crystal, symmetry, case, theory, remark, result
MoZrCS, "P-6m2, no. 187", "P substituting for S (next to 6 Mo), dopant: P, 25%", rev-vdW-DF2, -, density of states N(E) averaged over approximately E_F ± 0.4 eV 0.475 states/eV per atom
VSSe, P3m1, "Br substituting for Se (site 3 of 4), 8.33% Br", PBE+D3(BJ), -, density of states N(E) averaged over approximately E_F ± 0.4 eV 0.523 states/eV per atom; spin polarization near the Fermi level -20.70 %; total spin magnetic moment of the cell 8.712 μB; largest single-site spin moment (m_max) 0.794 μB
Heusler SnCo2Ti, -, "In substituting for Sn, 1-in-8 replacement", PBEsol, -, density of states N(E) averaged over approximately E_F ± 0.4 eV 0.557 states/eV per atom; spin polarization near the Fermi level 9.47 %; total spin magnetic moment of the cell 14.97 μB; largest single-site spin moment (m_max) 0.974 μB
W2Nb2S7Se, "P3m1, no. 156", "neutral W-on-Nb antisite defect (next to 6 S), 36 atoms per supercell", PBE+D3(BJ), "doubtful: the average over energy may be far from the value at the Fermi level itself, and can even change the other way", density of states N(E) averaged over approximately E_F ± 0.4 eV 0.326 states/eV per atom
Pb2SiGeSn2, "P3m1, no. 156", -, PBE+SOC, -, density of states N(E) averaged over approximately E_F ± 0.4 eV 0.158 states/eV per atom
gamma-molybdenum monocarbide, -, "neutral C vacancy, 36 atoms per supercell", PBE, -, density of states N(E) averaged over approximately E_F ± 0.4 eV 0.278 states/eV per atom
In, Fm-3m, "Zn substituting for In, 1 in 27", PBE, -, density of states N(E) averaged over approximately E_F ± 0.4 eV 0.478 states/eV per atom
In2Sb2SeTe5, "Cm, no. 8", "Bi substituting for Te (site 4 of 5), dopant: Bi, 10%", PBE+D3, -, density of states N(E) averaged over approximately E_F ± 0.4 eV 0.360 states/eV per atom